First-principles data

SCAN+rVV10 predicts that the orthorhombic PtCa₂O₄(100) surface (Pbam, No. 55) (8.6 Å film) (remark: doubtful: it includes the strain energy of another functional's geometry) has a surface energy γ of 2.2 J/m^2.

DFT (PBEsol) gives the orthorhombic Pt₅Ti(100) surface (Cmmm, No. 65) (9.7 Å film) a surface energy γ of 2.5 J/m^2.

DFT (PBEsol) gives the orthorhombic Pd₂Mg(100) surface (Pnma, No. 62) (10.9 Å film) a surface energy γ of 1.6 J/m^2.

hybrid DFT (HSE06) gives the trigonal Sn₃Ge₄C(112̄0) surface (P3m1, No. 156) (10.1 Å film) (remark: doubtful: it includes the strain energy of another functional's geometry) a surface energy γ of 0.6 J/m^2.

DFT (PBEsol) predicts that the orthorhombic ordered Sn₀.₅Ge₀.₅S₀.₅Se₀.₅(100) surface (Pmmn, No. 59) (9.9 Å film) has a surface energy γ of 0.5 J/m^2.

DFT (PBEsol) gives the (001) surface of scheelite-type ScVO4 (I41/a) (5.3 Å film) a surface energy γ of 0.6 J/m^2.

PET-MAD-S 1.6 (machine-learned potential) predicts that the (10-10) surface of V3Mo3Si2 (R32) (3.9 Å film) has a surface energy γ of 2.8 J/m^2.

r²SCAN+SOC gives the (100) surface of TaNbGe4 (C2/m) (8.5 Å film) (remark: doubtful: it includes the strain energy of another functional's geometry) a surface energy γ of 1.3 J/m^2.

PET-MAD-S 1.6 (machine-learned potential) predicts that the monoclinic Ge₁₁C(100) surface (C2, No. 5) (4.1 Å film) has a surface energy γ of 0.6 J/m^2.

hybrid DFT (HSE06) predicts that the monoclinic ordered Mg₀.₄Cd₀.₄Zn₀.₂S(010) surface (Cm, No. 8) (6.0 Å film) has a surface energy γ of 0.5 J/m^2.

PET-MAD-S 1.6 (machine-learned potential) predicts that the orthorhombic CuAg₄(001) surface (Cmcm, No. 63) (6.0 Å film) has a surface energy γ of 1.1 J/m^2.

r²SCAN+D3(BJ)-ATM+SOC gives the (100) surface of GaAl4As3Sb2 (I-4m2) (6.2 Å film) (remark: doubtful: it includes the strain energy of another functional's geometry) a surface energy γ of 0.9 J/m^2.

PET-MAD-S 1.6 (machine-learned potential) gives the tetragonal strontium trisulfide(100) surface (P4̄2₁m, No. 113) (10.0 Å film) a surface energy γ of 0.4 J/m^2.

DFT (r2SCAN) predicts that the hexagonal In₃RhIr₂Mg₃(101̄0) surface (P6̄2m, No. 189) (13.2 Å film) has a surface energy γ of 1.3 J/m^2.

PET-MAD-S 1.6 (machine-learned potential) predicts that the (100) surface of Ta8Sn (I4/mmm) (19.6 Å film) has a surface energy γ of 3.2 J/m^2.

HSE03 predicts that the (11-20) surface of RbAlPH (P63mc) (9.9 Å film) (remark: doubtful: it includes the strain energy of another functional's geometry) has a surface energy γ of 0.5 J/m^2.

hybrid DFT (HSE06) predicts that the tetragonal InY₄Se₃(100) surface (I4/mmm, No. 139) (11.6 Å film) (remark: doubtful: it includes the strain energy of another functional's geometry) has a surface energy γ of 0.6 J/m^2.

hybrid DFT (HSE06) gives the tetragonal ordered Ga₀.₄Al₀.₆N(110) surface (I4/mmm, No. 139) (8.2 Å film) a surface energy γ of 1.2 J/m^2.

DFT (PBEsol) gives the tetragonal Y₂Ge₃N₄O₃(100) surface (P4̄2₁m, No. 113) (3.9 Å film) a surface energy γ of 1.9 J/m^2.

r²SCAN+SOC predicts that the monoclinic Au₄Y(100) surface (C2/m, No. 12) (10.0 Å film) (remark: doubtful: it includes the strain energy of another functional's geometry) has a surface energy γ of 1.3 J/m^2.

hybrid DFT (HSE06) gives the tetragonal Al₂Co₃Si(110) surface (P4/mmm, No. 123) (3.9 Å film) (remark: doubtful: it includes the strain energy of another functional's geometry) a surface energy γ of 1.6 J/m^2.

MS-B86bl gives the orthorhombic SnBa₃Cl₂(100) surface (Immm, No. 71) (9.5 Å film) (remark: doubtful: it includes the strain energy of another functional's geometry) a surface energy γ of 0.4 J/m^2.

DFT (r2SCAN) gives the (001) surface of Mg2La2Sb2N (I4/mmm) (8.0 Å film) a surface energy γ of 0.4 J/m^2.

DFT (PBEsol) predicts that the hexagonal AlAuTi(112̄0) surface (P6₃/mmc, No. 194) (8.8 Å film) has a surface energy γ of 1.7 J/m^2.

hybrid DFT (HSE06) predicts that the (010) surface of Ta2W2C3Si (C2/m) (7.7 Å film) (remark: doubtful: it includes the strain energy of another functional's geometry) has a surface energy γ of 2.5 J/m^2.

SevenNet-0 (machine-learned potential) gives the tetragonal CuHfGeSi(100) surface (P4/nmm, No. 129) (11.1 Å film) a surface energy γ of 1.4 J/m^2.

DFT (r2SCAN) predicts that the monoclinic Ni₃PtSi₄(001) surface (P2₁/m, No. 11) (11.3 Å film) has a surface energy γ of 1.9 J/m^2.

TM gives the rhombohedral Ga₂Ru₂V₃(101̄1) surface (R3̄m, No. 166) (3.6 Å film) (remark: doubtful: it includes the strain energy of another functional's geometry) a surface energy γ of 3.2 J/m^2.

DFT (r2SCAN) gives the tetragonal NiRuSrSi₂(100) surface (I4̄m2, No. 119) (6.0 Å film) a surface energy γ of 1.6 J/m^2.

PET-MAD-S 1.6 (machine-learned potential) predicts that the orthorhombic Cu₅Au(100) surface (Cmmm, No. 65) (11.0 Å film) has a surface energy γ of 1.6 J/m^2.

DFT (r2SCAN) gives the orthorhombic CuPSe(001) surface (Pnma, No. 62) (8.0 Å film) a surface energy γ of 1.1 J/m^2.

DFT (PBEsol) gives the (100) surface of SrAgGe3 (I4mm) (4.5 Å film) a surface energy γ of 0.7 J/m^2.